DFT results

Within SCAN, Co4Se3S5 [R3] (remark: doubtful: it includes the strain energy of another functional's geometry) is found to have a mixing energy relative to CoS2 and CoSe2 in the Pa-3 structure of 107.2 meV per atom.